Computed values

Q: What does LDA on r²SCAN+rVV10 geometries give for an unsupported (011) nanosheet comprising 8 cationic layers of orthorhombic Pca21-ZrO₂ (polar c direction, ε∥ = -1.5% (biaxial), both faces bare) (remark: not checked against measurements; it may have no barrier to the lower form; only metastable)?
A: The vacuum level on the side the polarization points toward minus that on the opposite side is -1.61 eV.

Task: estimate the LDA on r²SCAN+rVV10 geometries result for a free-standing (011) film of 8 cation layers cut from polar orthorhombic (Pca21) Hf0.5Zr0.5O2 (polar axis c, Hf and Zr in alternate planes, 1×2 cell, with 3 × (OH⁻ added on the positive face and H⁺ added on the negative face) per 75 Å² cell) (remark: not checked against measurements; it may have no barrier to the lower form; sensitive to the arrangement of H; only metastable).
Answer: vacuum level on the side the polarization points toward minus that on the opposite side -0.22 eV